Computed values

crystal; case; functional; remark; result
O interstitial in amorphous In-Zn-O (In:Zn = 1:1); site-averaged; DD-PBE0; "a learned potential made the glass; not checked against measurements; it may sooner change its charge at most sites; a lower hop is often missed"; lowest single-hop barrier (charge 0, the O-O bond passes to another pair of O) 1.56 eV
an O vacancy in amorphous Al-Sn-Zn oxide (Al:Sn:Zn = 1:2:4); mean over sites; HSE06 (relaxed in HSE06); "a learned potential made the glass; not checked against measurements"; minimum single-hop barrier for vacancy migration, q = +2 0.65 eV